Computed values

[DFT (PBE)] orthorhombic Ga9Co3Dy2 (space group Cmcm, No. 63): volume = 15.8 Å³ per atom
[GFN1-xTB (tight binding)] InGa4N5 (space group R3m), -3% biaxial strain in the (0001) plane: volume = 13.1 Å³ per atom